Calculated properties

Ni₄MgGe (P6̄m2, No. 187), at 10 GPa | rSCAN | electronic DOS in a window of about ±0.2 eV centered on the Fermi energy: 0.574 states/eV per atom
epsilon-W₂C, +3% biaxial strain in the (0001) plane, other dimensions held | LDA | electronic DOS in a window of about ±0.2 eV centered on the Fermi energy: 0.632 states/eV per atom
PbZnSSe (Amm2, No. 38) | LDA | electronic DOS in a window of about ±0.2 eV centered on the Fermi energy: 0.330 states/eV per atom | ⟨v_F⟩: 4.680 10⁵ m/s
PtNiGe₂ (P2₁/m, No. 11) | vdW-DF-cx | electronic DOS in a window of about ±0.2 eV centered on the Fermi energy: 0.378 states/eV per atom
SiC (Pmm2, No. 25), +2.4% biaxial strain in the (010) plane | revPBE | electronic DOS in a window of about ±0.2 eV centered on the Fermi energy: 0.145 states/eV per atom
ordered NiGe₀.₂₅Si₀.₇₅ (Pm, No. 6), +2.4% biaxial strain in the (001) plane, other dimensions held | LDA | electronic DOS in a window of about ±0.2 eV centered on the Fermi energy: 0.273 states/eV per atom | E_strained − E_unstrained: 18.09 meV per atom | avg. in-plane stress (+ = tension): 9.687 GPa
ordered Sn₀.₃₇₅Ge₀.₆₂₅ (Cm, No. 8), +2.25% shear strain between [010] and [100] | PBE | electronic DOS in a window of about ±0.2 eV centered on the Fermi energy: 0.176 states/eV per atom | E_strained − E_unstrained: 0.984 meV per atom | σ_shear: 0.497 GPa
HfMoS₄, ultrathin sheet, +0.75% biaxial strain in its plane | LDA (VWN) | electronic DOS in a window of about ±0.2 eV centered on the Fermi energy: 0.525 states/eV per atom